Computed values

- triclinic PbCd₅Te₃S₃ in P1: DFT (PBEsol) mass per unit volume 5.730 g/cm^3, average nearest-neighbour interatomic distance 2.617 Å, a 7.545 Å, b-axis length 7.827 Å, c 8.197 Å, S–neighbour distance averaged over the 4 closest atoms 2.584 Å
- cubic Ra₂LaMoO₆ in Fm3̄m, -0.5% (001) biaxial strain: DFT (r2SCAN) mass per unit volume 7.968 g/cm^3, average nearest-neighbour interatomic distance 2.224 Å, minimum first-shell distance around O 1.961 Å, longest O bond length in the first coordination shell 1.972 Å, perpendicular strain ε_⊥ along the (001) normal 0.296 %
- monoclinic Sn₄GeSi₃ in Cm: GFN1-xTB (tight binding) bulk modulus B 65 GPa
- monoclinic WP₂, shear strain of +5.4% between the [100] and [010] directions: hybrid DFT (HSE06) density of states within about 0.2 eV of the Fermi energy 0.183 states/eV per atom
- Zr2VCN in C2: hybrid DFT (HSE06) calculated E_g 0.00 eV
- tetragonal ZrCuAl₂ in P4/mmm: PET-OMat-S (machine-learned potential) (remark: without LO-TO splitting) highest-frequency Γ mode without LO–TO splitting 340 cm⁻¹
- tetragonal Pb₄S₃Se in P4/mmm: DFT (PBEsol) lowest optical-branch frequency at the BZ center (negative for an imaginary mode) 29.97 cm⁻¹
- MgZn2STeSe in C2: MGGAC effective mass of electrons 0.23 m_0
- V6PtZn in Pm-3: DFT (PBEsol) bulk modulus B 211 GPa
- monoclinic BiSb₃STe₅ in Pm, under uniaxial strain of -1.2% in the [001] direction: SevenNet-0+D3(BJ) (machine-learned potential) E(ε) − E(0) 0.429 meV per atom, uniaxial tensile stress (negative in compression) -0.369 GPa
- hexagonal VSi₂, +2% (112̄0) biaxial strain, out-of-plane dimension fixed: MACE-MPA-0 (machine-learned potential) lowest optical-branch frequency at the BZ center (negative for an imaginary mode) 180.8 cm⁻¹
- tetragonal ScAgTe₂ in P4̄2₁m: DFT-LDA (remark: without LO-TO splitting) highest-frequency Γ mode without LO–TO splitting 206 cm⁻¹